First-principles data

compound; symmetry; theory; remark; result
Nb2CaSrO6; #225; HSE06; -; calculated electronic band gap 0.00 eV
ordered Sn0.5Si0.5S2; #3; PBE+D3(BJ); doubtful; effective mass of electrons 0.68 m0